Computed values

Compound & Space group & System & Theory & Remark & Result \\
\hline
a-SiO$_2$ with a free-OH surface coverage of 1.4 groups/nm² & - & etch step (*O)3Si(OH) + HF(g) → (*O)3SiF + H2O(g) (HF replacing OH), at the Si atom initially coordinated to four O atoms at 1.62, 1.64, 1.64 and 1.66 Å, breaking the 1.62 Å bond, 1.45 nm² supercell & RPBE//r2SCAN+rVV10 & r2SCAN+rVV10 missed its lab check on barriers; one patch of a glass that a learned potential made; one site of one small amorphous model; other bonds change too; the surface is metastable, as it has a lower form & activation energy from the adsorbed state 1.17 eV; TS energy relative to isolated reactants 1.12 eV; E$_a$,rev (from adsorbed products) 1.43 eV \\
hydroxylated MgO(111), with 13.1 bridging OH per nm² & - & band of the umbrella of CH3 bonded to Si (3 modes per cell) at the reacting site after the step O-H* + SiMe3(NMe2) → O-SiMe3* + HNMe2, simulation cell of 0.9 nm² & rev-vdW-DF2 & not checked against measurements; the product may have lower forms & I$_{IR}$ per cell (E ⊥ surface) 25 km/mol \\
gaseous SiHMeCl & - & name: chlorohydrido(methyl)silicon & ωB97X-D3(BJ) & - & integrated Hirshfeld spin density on the methyl group 0.10; integrated spin density on the Cl atom (Hirshfeld partitioning) 0.10 \\
free-standing (010) slab of monoclinic (P21/c) ZrO$_2$ with 6 cation layers & - & substitutional NH on O sites, 1 per side per 27 Å² cell & r2SCAN on r2SCAN+rVV10 geometries & not checked against measurements; sensitive to the arrangement of H & magnitude of the vacuum-level offset between the two faces 0.00 eV \\
cubic rhodium aluminide (RhAl) & Pm-3m & unsupported nanowire of diameter 1.46 nm with its axis along [100], made, 38-atom Al$_{19}$Rh$_{19}$ repeat unit, axial transport at 300 K & RPBE on rescaled r2SCAN geometries & not checked against measurements & ballistic conductance 10.1 G₀; ballistic conductance normalised to cross-sectional area 0.451 ×10¹⁵ S/m²; ballistic G/A as a fraction of the bulk value 0.942; fraction of bulk conductivity at the same constant scattering time 0.765 \\
gas-phase reaction [MgMe2]2 → 2 MgMe2 & - & - & a collision-limit estimate on ωB97M-V//PBE0-D3(BJ) & not checked against measurements & maximum possible log10 k∞ at 200 °C, k∞ in s⁻¹ 5.5; maximum possible log10 k∞ at 300 °C, k∞ in s⁻¹ 7.4; maximum possible log10 k∞ at 400 °C, k∞ in s⁻¹ 8.7 \\
gas-phase reaction ZnH(NEt2) → Zn + HNEt2 & - & - & PBE0-D3(BJ) & not checked against measurements & enthalpy of activation at 298 K (one step) 243.4 kJ mol⁻¹; ΔS‡ (298 K, 1 bar), one step 4 J/(mol K) \\
adsorbed NH$_3$ + adsorbed O → adsorbed NH$_2$ + adsorbed OH on Al-terminated RuAl(100) & - & - & harmonic transition-state theory on rev-vdW-DF2 & this method missed its lab check on barriers & log10(k$_{rev}$/s⁻¹) at 300 °C, per site at unit coverages 10.0 \\